Computed values

PBE predicts that Al3PAs2 (space group I-4m2) has a formation energy of -0.53 eV/atom.

PET-OMat-S (machine-learned potential) predicts that CuS (space group P42/mmc) has a formation energy of -0.13 eV/atom. As measured, CuS (covellite, P63/mmc) has a formation enthalpy of -53.1 kJ/mol (298.15 K).

PBEsol predicts that La2FeTiO6 (space group Fm-3m) has a formation energy of -2.88 eV/atom.

PBE+U gives Li2V6O13 (space group C2/m) a formation energy of -2.43 eV/atom.

PBE gives H2PbRu2As2O10 (space group C2/m) (remark: not the ground state) a formation energy of -1.04 eV/atom.

LDA predicts that Sr3SnTi2O9 (space group P4/mmm) (remark: doubtful: it includes the strain energy of another functional's geometry) has a formation energy of -3.23 eV/atom.

LDA gives In3PAs2 (space group P3m1) a formation energy of -0.21 eV/atom.

r2SCAN+D3(BJ) gives In2TeSe (space group R3m) a formation energy of -0.54 eV/atom.